{"formula": "low-density a-InGaZnO4 model with ρ = 5.53 g·cm⁻³", "case": "In atom (bonded to 4 O; to 5 O without the defect; 2.57 Å from the defect) at an O vacancy (charge +2; the missing O was bonded to 3 In and 1 Ga; nearest metals In at 1.7 Å, Ga at 2.5 Å, In at 2.5 Å, In at 2.6 Å and Zn at 3.0 Å)", "xc": "DFT-r2SCAN", "remark": "such values missed their lab check, which had only other elements; a learned potential made the glass; includes a lasting rearrangement of the glass", "quadrupole coupling constant C_Q of ¹¹⁵In [MHz]": 228, "electric field gradient asymmetry parameter": 0.23}